Computed values

Within DFT (PBEsol), PdSn2 in Fm-3m is found to have a net magnetization of 0.00 Bohr magnetons per atom.

Within r2SCANh, Sr16Ti6IrNbO32 in P-1 is found to have a V/N of 13.7 Å^3/atom.

Within DFT (r2SCAN), TiMnFeCo in F-43m is found to have a shear modulus of 55 GPa and a modulus of elasticity in tension of 143 GPa.

Sb3O4F7 in P21/m was studied in r2SCAN+rVV10, where its energy relative to the most stable decomposition products equals 32 meV/atom.

Within r2SCAN+rVV10, V3O2Te4 in C2/m is found to have a mass density of 5.42 g/cm^3, an energy relative to the most stable decomposition products of 202 meV/atom, a cohesive energy Ec of 4.49 eV/atom and a D(EF) of 0.48 per eV per atom.

Within r2SCAN+U, Sr2MnSbO6 in I4/m is found to have a shear modulus of 77 GPa and a modulus of elasticity in tension of 197 GPa.

MgPt2Al in I4/mmm was studied in r2SCAN+rVV10, where its ΔEf equals -0.97 eV/atom.

Within r2SCAN, quasi-harmonic to first order, rock-salt SrO is found to have a mean linear thermal expansion coefficient at 300 K from r2SCAN of 12.4 ppm/K, an average linear thermal expansion coefficient from 300 to 1000 K calculated with r2SCAN of 13.3 ppm/K, an average Grüneisen parameter at 300 K (r2SCAN) of 1.58 and a thermal pressure coefficient αK_T at 300 K calculated with r²SCAN of 3.40 MPa/K. Measurements on it find a linear thermal expansion coefficient of 14 10⁻⁶/K (ceramic) and a Grüneisen parameter of 1.694 (rock salt, 298 K, thermodynamic, from expansion, bulk modulus and heat capacity).